Simulation summary

## unsupported 4-cation-layer Hf₀.₅Zr₀.₅O₂ (001) slab cleaved from the monoclinic P21/c phase, Hf and Zr in alternate planes, with 2 × (O replaced by 2 F) on each face per 27 Å² cell
PBEsol on r2SCAN+rVV10 geometries results
remark: not checked against measurements
surface energy per unit area (mean of both faces, relative to the crystal and free HF and H2O at 0 K): -0.91 J/m²
energy with respect to the bulk monoclinic (P21/c) phase and isolated HF and H₂O molecules at 0 K: -378.2 meV per cation
energy of the parent bulk crystal relative to the bulk monoclinic (P21/c) phase: 0.1 meV per cation
substitution energy per O replaced with 2 F, relative to the clean slab, with HF as reactant and H₂O as by-product (negative if exothermic): -2.082 eV
magnitude of the vacuum potential step across the slab: 0.05 eV

## substrate-free ZrO₂ film 3 cation layers thick, cut parallel to the (111) plane of the cubic Fm-3m crystal, bare, held to its symmetry
HSE06 on r2SCAN+rVV10 geometries results
remark: not checked against measurements; keeps its phase only while its symmetry is held
surface energy per unit area (mean of both faces): 0.98 J/m²
energy difference E − E_m (m: bulk monoclinic P21/c phase): 624.1 meV per cation
magnitude of the vacuum potential step across the slab: 0.00 eV

## a free-standing (100) film of 6 cation layers cut from antipolar orthorhombic (Pbca) HfO2, indexed on a 10.0 × 5.2 × 5.0 Å cell, bare
r2SCAN+rVV10 results
remark: not checked against measurements
surface energy per unit area (mean of both faces): 2.37 J/m²
energy difference E − E_m (m: bulk monoclinic P21/c phase): 672.4 meV per cation
energy of the parent bulk crystal relative to the bulk monoclinic (P21/c) phase: 24.0 meV per cation
magnitude of the vacuum potential step across the slab: 0.00 eV